bixbyite In$_{2}$O$_{3}$ (space group Ia-3, No. 206), substitutional Cr on the In site (Cr$_{\mathrm{In}}$), charge +1, spin 1, on the In site with 6 O at a mean 2.19 Å, about C2 symmetry, nucleus: In with 6 O at 2.16 to 2.30 Å, 3.35 Å from the atom with the most spin, mean of 2 alike by HSE06 (remark: the isotropic part lacks core polarization) => isotropic ¹¹⁵In hyperfine coupling a 38.8 MHz, axial ¹¹⁵In hyperfine coupling b (A∥ = a + 2b) 1.21 MHz